When B2Si3GeP2 (C2) is calculated with MACE-MPA-0 (machine-learned potential), the ΔE_f is -0.08 eV/atom. We ran PBEsol on PtSbSe (No. 31) and found that its ΔE_f is -0.42 eV/atom. When MgLi2SbS4 (No. 121) is calculated with HSE06, the ΔE_f is -0.93 eV/atom. We ran PET-MAD-S 1.6 (machine-learned potential) on MgCdZn3Te5 (No. 160) and found that its ΔE_f is -0.68 eV/atom. We ran GAM on Sr2AuSb (No. 225) and found that its ΔE_f is -0.63 eV/atom. When Sc4Al3N7 (No. 160) is calculated with r2SCAN+SOC (remark: doubtful: it includes the strain energy of another functional's geometry), the ΔE_f is -1.79 eV/atom. When Lu4Si3GeO14 (No. 6) is calculated with r²SCAN, the ΔE_f is -3.29 eV/atom. We ran PET-OMAD-S (machine-learned potential) on NbRu2 (No. 187) and found that its ΔE_f is 0.06 eV/atom. When Cs2NaInH6 (No. 225) is calculated with MS-PBEl, the ΔE_f is -0.11 eV/atom. When CsPdI3 (No. 12) is calculated with PBEsol, the ΔE_f is -0.94 eV/atom. When HfAuZn2 (No. 225) is calculated with vdW-DF-cx, the ΔE_f is -0.25 eV/atom. We ran r²SCAN on MoNi (No. 51) and found that its ΔE_f is 0.02 eV/atom. When beta-copper(I) tetraiodomercurate(II) is calculated with LDA, the ΔE_f is -0.49 eV/atom. When Cr2Mn3Al (No. 123) is calculated with r²SCAN, the ΔE_f is 0.12 eV/atom. When ScBrI2 (No. 8) is calculated with PET-OMAD-S+D3(BJ) (machine-learned potential), the ΔE_f is -1.48 eV/atom. When CsTlCu2Br4 (No. 23) is calculated with PET-OMAD-S (machine-learned potential), the ΔE_f is -0.83 eV/atom. When KRbIn2As2O (No. 8) is calculated with PBEsol, the ΔE_f is -0.74 eV/atom. We ran r²SCAN on Zr4Ta4Si3Ge (I4mm) and found that its ΔE_f is -0.75 eV/atom. When PbBe2ZnSe4 (No. 6) is calculated with PBEsol, the ΔE_f is -0.52 eV/atom. When Ta2SiB (No. 194) is calculated with SCAN, the ΔE_f is -0.50 eV/atom. We ran r²SCAN on Ta2NbMo3 (No. 166) and found that its ΔE_f is 0.02 eV/atom. We ran LDA on Cu2AlGa3O8 (No. 166) (remark: doubtful: it includes the strain energy of another functional's geometry) and found that its ΔE_f is -1.92 eV/atom. When BePb2Sn3Te6 (No. 12) is calculated with HSE06 (remark: doubtful: it includes the strain energy of another functional's geometry), the ΔE_f is -0.24 eV/atom. When ZrRhSi (No. 62) is calculated with PBEsol, the ΔE_f is -1.16 eV/atom.